* monoclinic Ba<sub>2</sub>CeSnS<sub>6</sub> (P2<sub>1</sub>/c): r2SCAN+rVV10 field gradient Vzz (Sn) 1.20 ×10²¹ V/m², field gradient's asymmetry (Sn) 0.68
* orthorhombic Sc<sub>2</sub>ZrNi<sub>4</sub>Ge<sub>2</sub>Si<sub>2</sub> (Immm): r2SCAN field gradient Vzz (Sc) -1.40 ×10²¹ V/m², field gradient's asymmetry (Sc) 0.68, quadrupole coupling size (Sc) 7.45 MHz, highest NQR line (Sc) 1.52 MHz, field gradient Vzz (Zr) -1.10 ×10²¹ V/m², field gradient's asymmetry (Zr) 0.24
* tetragonal SrRu<sub>2</sub>BP (I4mm): r2SCAN field gradient Vzz (Sr) -8.44 ×10²¹ V/m², field gradient's asymmetry (Sr) 0.00, quadrupole coupling size (Sr) 62.2 MHz, highest NQR line (Sr) 10.4 MHz, field gradient Vzz (Ru) 12.3 ×10²¹ V/m², field gradient's asymmetry (Ru) 0.16
* RbBSe3 (P21/c): r2SCAN+rVV10 field gradient Vzz (Rb) 2.72 ×10²¹ V/m², field gradient's asymmetry (Rb) 0.65, quadrupole coupling size (Rb) 8.78 MHz, highest NQR line (Rb) 4.69 MHz, field gradient Vzz (B) -0.32 ×10²¹ V/m², field gradient's asymmetry (B) 0.16
* tetragonal BaAg<sub>2</sub>Al<sub>6</sub> (P4/mmm): r2SCAN field gradient Vzz (Ba) 4.20 ×10²¹ V/m², field gradient's asymmetry (Ba) 0.00, quadrupole coupling size (Ba) 24.0 MHz, highest NQR line (Ba) 12.0 MHz, field gradient Vzz (Ag) -3.13 ×10²¹ V/m², field gradient's asymmetry (Ag) 0.00
* rhombohedral FrTlBr<sub>2</sub> (R-3m): r2SCAN+rVV10 field gradient Vzz (Fr) -11.1 ×10²¹ V/m², field gradient's asymmetry (Fr) 0.00, field gradient Vzz (Tl) 3.16 ×10²¹ V/m², field gradient's asymmetry (Tl) 0.00, field gradient Vzz (Br) -0.42 ×10²¹ V/m², field gradient's asymmetry (Br) 0.00
* NbNiZn (P-62m): r2SCAN field gradient Vzz (Nb) -2.05 ×10²¹ V/m², field gradient's asymmetry (Nb) 0.34, quadrupole coupling size (Nb) 15.9 MHz, highest NQR line (Nb) 2.62 MHz, field gradient Vzz (Zn) 2.43 ×10²¹ V/m², field gradient's asymmetry (Zn) 0.91
* EuCu(CO3)2 (C2/c): r2SCAN+U field gradient Vzz (Cu) -1.26 ×10²¹ V/m², field gradient's asymmetry (Cu) 0.83, quadrupole coupling size (Cu) 6.71 MHz, highest NQR line (Cu) 3.72 MHz, field gradient Vzz (C) 2.91 ×10²¹ V/m², field gradient's asymmetry (C) 0.21
* orthorhombic Li<sub>2</sub>FeBr<sub>4</sub> (Cmmm): r2SCAN+U field gradient Vzz (Li) -0.024 ×10²¹ V/m², field gradient's asymmetry (Li) 0.25, quadrupole coupling size (Li) 0.023 MHz, highest NQR line (Li) 0.012 MHz, field gradient Vzz (Fe) 19.2 ×10²¹ V/m², field gradient's asymmetry (Fe) 0.02
* A-site-ordered perovskite Ru$_{4}$Cu$_{3}$PrO$_{12}$: r2SCAN+U field gradient Vzz (Cu) -8.29 ×10²¹ V/m², field gradient's asymmetry (Cu) 0.29, quadrupole coupling size (Cu) 44.1 MHz, highest NQR line (Cu) 22.4 MHz, field gradient Vzz (Ru) -4.03 ×10²¹ V/m², field gradient's asymmetry (Ru) 0.95
* tetragonal NaBa<sub>4</sub>CuO<sub>4</sub>(CO<sub>3</sub>)<sub>2</sub> (I-42m): r2SCAN field gradient Vzz (C) 3.08 ×10²¹ V/m², field gradient's asymmetry (C) 0.10
* hexagonal Li<sub>3</sub>Ca<sub>3</sub>Bi<sub>2</sub>Sb (P-62m): r2SCAN+rVV10 field gradient Vzz (Sb) -2.69 ×10²¹ V/m², field gradient's asymmetry (Sb) 0.00, quadrupole coupling size (Sb) 35.3 MHz, highest NQR line (Sb) 10.6 MHz
* FeV16O41 (Pmm2): r2SCAN+U+rVV10 field gradient Vzz (Fe) -15.2 ×10²¹ V/m², field gradient's asymmetry (Fe) 0.30
* tetragonal Hg<sub>3</sub>CdS<sub>4</sub> (I-42m): r2SCAN+rVV10 field gradient Vzz (Cd) 0.019 ×10²¹ V/m², field gradient's asymmetry (Cd) 0.00, field gradient Vzz (S) -2.52 ×10²¹ V/m², field gradient's asymmetry (S) 0.01, quadrupole coupling size (S) 4.23 MHz, highest NQR line (S) 2.12 MHz
* orthorhombic CsCdH (Cmcm): r2SCAN+rVV10 field gradient Vzz (H) 0.33 ×10²¹ V/m², field gradient's asymmetry (H) 0.10, quadrupole coupling size (H) 0.023 MHz, highest NQR line (H) 0.018 MHz
* Co2SiO4 (Fd-3m): r2SCAN+U field gradient Vzz (Co) 11.4 ×10²¹ V/m², field gradient's asymmetry (Co) 0.09, quadrupole coupling size (Co) 116 MHz, highest NQR line (Co) 24.8 MHz, field gradient Vzz (Si) -0.052 ×10²¹ V/m², field gradient's asymmetry (Si) 0.24
* trigonal TlSrUBr<sub>6</sub> (P-31c): r2SCAN+U field gradient Vzz (Tl) 1.35 ×10²¹ V/m², field gradient's asymmetry (Tl) 0.00, field gradient Vzz (Sr) 1.25 ×10²¹ V/m², field gradient's asymmetry (Sr) 0.00, quadrupole coupling size (Sr) 9.22 MHz, highest NQR line (Sr) 1.54 MHz
* cubic LaAu<sub>3</sub>Sc<sub>4</sub>O<sub>12</sub> (Im-3): r2SCAN field gradient Vzz (La) 0.00 ×10²¹ V/m², field gradient Vzz (Sc) -1.40 ×10²¹ V/m², field gradient's asymmetry (Sc) 0.00, quadrupole coupling size (Sc) 7.42 MHz, highest NQR line (Sc) 1.59 MHz, field gradient Vzz (O) 11.8 ×10²¹ V/m²
* rhombohedral LaPt<sub>2</sub>Cu (R-3m): r2SCAN field gradient Vzz (La) -11.8 ×10²¹ V/m², field gradient's asymmetry (La) 0.00, quadrupole coupling size (La) 58.8 MHz, highest NQR line (La) 12.6 MHz, field gradient Vzz (Cu) 4.74 ×10²¹ V/m², field gradient's asymmetry (Cu) 0.00
* orthorhombic Li<sub>4</sub>Sm<sub>3</sub>Ge<sub>4</sub> (Immm): r2SCAN field gradient Vzz (Li) 0.05 ×10²¹ V/m², field gradient's asymmetry (Li) 0.38, quadrupole coupling size (Li) 0.053 MHz, highest NQR line (Li) 0.027 MHz
* RbRhNpS3 (P21/m): r2SCAN+rVV10 field gradient Vzz (Rb) -3.27 ×10²¹ V/m², field gradient's asymmetry (Rb) 0.31, quadrupole coupling size (Rb) 10.6 MHz, highest NQR line (Rb) 5.37 MHz, field gradient Vzz (Rh) -6.52 ×10²¹ V/m², field gradient's asymmetry (Rh) 0.64
* tetragonal AgAuO<sub>2</sub> (I4<sub>1</sub>22): r2SCAN field gradient Vzz (Ag) 17.8 ×10²¹ V/m², field gradient's asymmetry (Ag) 0.54, field gradient Vzz (O) -10.4 ×10²¹ V/m², field gradient's asymmetry (O) 0.84, quadrupole coupling size (O) 6.44 MHz, highest NQR line (O) 1.75 MHz
* triclinic C<sub>9</sub>H<sub>9</sub>N<sub>3</sub>O<sub>6</sub>RbS<sub>2</sub>V (P-1): r2SCAN+rVV10 field gradient Vzz (Rb) -3.29 ×10²¹ V/m², field gradient's asymmetry (Rb) 0.98, quadrupole coupling size (Rb) 10.6 MHz, highest NQR line (Rb) 6.11 MHz, field gradient Vzz (V) -6.82 ×10²¹ V/m², field gradient's asymmetry (V) 0.52
* La4In2S (C2/m): r2SCAN field gradient Vzz (In) -3.63 ×10²¹ V/m², field gradient's asymmetry (In) 0.22, quadrupole coupling size (In) 67.7 MHz, highest NQR line (In) 11.2 MHz, field gradient Vzz (S) -0.53 ×10²¹ V/m², field gradient's asymmetry (S) 0.22
* Mg8Rh2Pt (C2/m): r2SCAN field gradient Vzz (Rh) 0.81 ×10²¹ V/m², field gradient's asymmetry (Rh) 0.81
* tetragonal SrMg<sub>30</sub>CoO<sub>32</sub> (P4/mmm): r2SCAN+U field gradient Vzz (Sr) 0.84 ×10²¹ V/m², field gradient's asymmetry (Sr) 0.41, quadrupole coupling size (Sr) 6.16 MHz, highest NQR line (Sr) 1.01 MHz, field gradient Vzz (Co) 10.5 ×10²¹ V/m², field gradient's asymmetry (Co) 0.69
* PdAuIn2 (P-3m1): r2SCAN field gradient Vzz (Pd) -9.57 ×10²¹ V/m², field gradient's asymmetry (Pd) 0.00, quadrupole coupling size (Pd) 153 MHz, highest NQR line (Pd) 45.8 MHz, field gradient Vzz (In) 9.74 ×10²¹ V/m², field gradient's asymmetry (In) 0.00
* trigonal NaCaPuBr<sub>6</sub> (P-31c): r2SCAN+U field gradient Vzz (Na) 0.037 ×10²¹ V/m², field gradient's asymmetry (Na) 0.96, quadrupole coupling size (Na) 0.094 MHz, highest NQR line (Na) 0.054 MHz, field gradient Vzz (Ca) 0.36 ×10²¹ V/m², field gradient's asymmetry (Ca) 0.06
* ScHf2 (C2/c): r2SCAN field gradient Vzz (Sc) 2.67 ×10²¹ V/m², field gradient's asymmetry (Sc) 0.19, quadrupole coupling size (Sc) 14.2 MHz, highest NQR line (Sc) 3.03 MHz, field gradient Vzz (Hf) 11.7 ×10²¹ V/m², field gradient's asymmetry (Hf) 0.13
* triclinic CsKSiTe<sub>2</sub>S (P-1): r2SCAN+rVV10 field gradient Vzz (Cs) -6.05 ×10²¹ V/m², field gradient's asymmetry (Cs) 0.59, quadrupole coupling size (Cs) 0.502 MHz, highest NQR line (Cs) 0.104 MHz, field gradient Vzz (K) 0.66 ×10²¹ V/m², field gradient's asymmetry (K) 0.74
* Na3Ce3TiS8 (R-3m): r2SCAN field gradient Vzz (Na) 0.25 ×10²¹ V/m², field gradient's asymmetry (Na) 0.93, quadrupole coupling size (Na) 0.625 MHz, highest NQR line (Na) 0.355 MHz, field gradient Vzz (Ti) -0.62 ×10²¹ V/m², field gradient's asymmetry (Ti) 0.00
* triclinic C<sub>2</sub>H<sub>18</sub>N<sub>18</sub> (P-1): r2SCAN+rVV10 field gradient Vzz (C) -0.63 ×10²¹ V/m², field gradient's asymmetry (C) 0.81